Simulation summary

Formula; Symmetry; System; Theory; Shortest helium-silicon distance [angstrom]; Shortest helium-rhodium distance [angstrom]; off-centre distance of helium from the closest ideal silicon site (vacated) [angstrom]; Jump length of He [angstrom]
RhSi; No. 62; He_i diffusion, He replacing Si by kick-out, maximum-energy transition state for migration along [010], coordination of He: 4 Si + 5 Rh, host Si shifted off lattice sites; r2SCAN; 2.15; 2.18; 1.37; 1.59